Simulation summary

crystal & space group & system & theory & result \\
\hline
TiNb3S8 & R3m, No. 160 & - & r2SCAN & DOS within ~0.4 eV of E_F 0.359 states/eV per atom; spin polarization near the Fermi level 35.52 %; largest atomic spin magnetic moment 0.510 μB \\
ordered In0.5AlGa0.5PBi & Amm2, No. 38 & - & HSE06 & DOS within ~0.4 eV of E_F 0.045 states/eV per atom; modulus of rigidity (Hill average) 31.98 GPa; E_Hill 81.06 GPa; highest zone-center phonon frequency of the computed cell 375.0 cm⁻¹; E_mix (ref. InGa3P2Bi2 and InAl3P2Bi2, both Amm2) 1.195 meV/atom; ν_H 0.267 \\
CdZrZn & P4/nmm & - & LDA & DOS within ~0.4 eV of E_F 0.538 states/eV per atom \\
Sr2CuPdAl6 & Amm2, No. 38 & - & HSE03 & DOS within ~0.4 eV of E_F 0.360 states/eV per atom; highest zone-center phonon frequency of the computed cell 311.0 cm⁻¹ \\
TaNb5S6 & P-31m, No. 162 & - & HISS & DOS within ~0.4 eV of E_F 0.454 states/eV per atom \\
Ta2ZrN3 & Ima2 & on the lattice of Ta2NbN3 & r2SCAN & DOS within ~0.4 eV of E_F 0.235 states/eV per atom \\
Ni2PtAg3Bi6 & R-3, No. 148 & ε_biax = +1% in the (0001) plane & WC & DOS within ~0.4 eV of E_F 0.421 states/eV per atom \\
ScCo2Ag & P4/mmm, No. 123 & - & r2SCAN & DOS within ~0.4 eV of E_F 0.588 states/eV per atom; spin polarization near the Fermi level -47.06 %; highest zone-center phonon frequency of the computed cell 285.4 cm⁻¹; largest atomic spin magnetic moment 1.474 μB \\
ZnGeSe3 & R-3 & - & optB86b-vdW & DOS within ~0.4 eV of E_F 0.234 states/eV per atom \\
Na2Pd3 & C2/m, No. 12 & - & PBEsol+SOC & DOS within ~0.4 eV of E_F 0.763 states/eV per atom \\
MgZnSi & F-43m, No. 216 & - & LDA & DOS within ~0.4 eV of E_F 0.130 states/eV per atom; highest zone-center phonon frequency of the computed cell 343.8 cm⁻¹ \\
Fe3RuCu2Al6 & I4mm, No. 107 & - & PBEsol & DOS within ~0.4 eV of E_F 0.776 states/eV per atom; spin polarization near the Fermi level -4.84 %; modulus of rigidity (Hill average) 96.09 GPa; E_Hill 243.0 GPa; highest zone-center phonon frequency of the computed cell 380.1 cm⁻¹; largest atomic spin magnetic moment 0.116 μB \\
epsilon-HfH2 & I4/mmm & - & LAK & DOS within ~0.4 eV of E_F 0.175 states/eV per atom \\
Cr4Ir3Rh & I4/mmm, No. 139 & - & HSE06 & DOS within ~0.4 eV of E_F 0.544 states/eV per atom; modulus of rigidity (Hill average) 204.8 GPa; E_Hill 510.6 GPa; highest zone-center phonon frequency of the computed cell 242.0 cm⁻¹; ν_H 0.246; longitudinal wave velocity of the polycrystalline aggregate 6.454 km s⁻¹ \\
CaCu2O3 & Pmmn, No. 59 & - & r2SCAN & DOS within ~0.4 eV of E_F 0.278 states/eV per atom \\
Ru4Zr3Ge & Im-3m & - & HSEsol & DOS within ~0.4 eV of E_F 0.120 states/eV per atom; modulus of rigidity (Hill average) 113.4 GPa; E_Hill 291.1 GPa; highest zone-center phonon frequency of the computed cell 270.2 cm⁻¹; E_mix (ref. RuGe and RuZr, both Pm-3m) -73.17 meV/atom; ν_H 0.284 \\